Formula, System, Theory, Remark, ΔEel for the reaction [eV], Reaction free energy at 200 °C with each gas at 1 bar [eV], Reaction free energy at 300 °C with each gas at 1 bar [eV], Reaction free energy at 400 °C with each gas at 1 bar [eV]
reaction 1/2 [Al(N(CH3)2)3]2(g) + 1/3 [CuCl]3(g) → Cu(s) + Al(N(CH3)2)2Cl(g) + 1/2 HN(CH3)2(g) + 1/2 CH3NCH2(g), -, rev-vdW-DF2, "this method missed its lab check, putting depositions too far uphill", 0.42, -0.67, -0.88, -1.09
reaction Co(iPr-amd)2(g) + 2 SiH3CH3(g) → CoSi2(s) + 2 CH3CH(CH3)NCCH2(g) + 2 CH3CN(g) + 2 C2H4(g) + 7 H2(g), "iPr-amd: N,N'-diisopropylacetamidinate", RPBE//rev-vdW-DF2, "this method missed its lab check, putting depositions too far uphill", 5.05, -3.10, -4.51, -5.93
reaction ZrCl4(g) + 13/6 [AlCl3]2(g) + 13/2 H2(g) → ZrAl3(s) + 4/3 AlCl3(g) + 13 HCl(g), -, r2SCAN+rVV10//rev-vdW-DF2, "this method missed its lab check, putting depositions too far uphill", 16.16, 12.83, 12.14, 11.48
reaction Ru(dmbd)(CO)3(g) + 3 CH3OH(g) → Ru(s) + dmbd(g) + 6 HCHO(g), "dmbd: 2,3-dimethylbutadiene", rev-vdW-DF2, "this method missed its lab check, putting depositions too far uphill", 5.11, 2.52, 2.08, 1.65
reaction 2/3 Al(CH3)3(g) + MoO2I2(g) → Mo(s) + 2/3 AlI3(g) + 2 CO(g) + 3 H2(g), -, optB88-vdW//rev-vdW-DF2, "this method missed its lab check, putting depositions too far uphill", 2.99, 0.13, -0.34, -0.82
the reaction 4 TiCpCl3(g) + 2 SiH4(g) → TiSi2(s) + 3 TiCl4(g) + 26/3 C2H2(g) + 8/3 CH4(g), -, optB88-vdW//rev-vdW-DF2, "this method missed its lab check, putting depositions too far uphill", 17.92, 11.06, 9.72, 8.38
reaction CoCp2(g) + 10 H2O2(g) → Co(s) + 10 CO2(g) + 15 H2(g), -, rev-vdW-DF2, "this method missed its lab check, putting depositions too far uphill", -26.94, -37.36, -38.96, -40.57
reaction Pt(acac)2(g) + 6 H2O(g) → Pt(s) + 10 CO(g) + 13 H2(g), acac: acetylacetonate, optB88-vdW//rev-vdW-DF2, "this method missed its lab check, putting depositions too far uphill", 14.41, 0.95, -1.22, -3.41
TiSi(s) formation via Ti(C₆H₆)₂(g) + 1/3 Si₃H₈(g) → TiSi(s) + 2 C₆H₆(g) + 4/3 H₂(g), -, optB88-vdW//rev-vdW-DF2, "this method missed its lab check, putting depositions too far uphill", -1.61, -2.72, -2.94, -3.16
reaction Cu(hfac)2(g) + 3 AlH3(N(CH3)3)(g) → CuAl(s) + 2 AlH2(hfac)(g) + 3 N(CH3)3(g) + 5/2 H2(g), hfac: hexafluoroacetylacetonate, optB88-vdW//rev-vdW-DF2, "this method missed its lab check, putting depositions too far uphill", -3.09, -5.49, -5.95, -6.41
tungsten film growth reaction W(CO)₆(g) + 12 H₂(g) → W(s) + 3 C₂H₄(g) + 6 H₂O(g), -, r2SCAN+rVV10//rev-vdW-DF2, "this method missed its lab check, putting depositions too far uphill", -5.49, -1.73, -1.36, -0.95
reaction 2 CoCp(CO)2(g) + 9 AlH3(N(CH3)3)(g) → Co2Al9(s) + 9 N(CH3)3(g) + 2 CH3CHCH2(g) + 2 C2H4(g) + 4 CO(g) + 17/2 H2(g), -, RPBE//rev-vdW-DF2, "this method missed its lab check, putting depositions too far uphill", -4.37, -13.34, -15.21, -17.07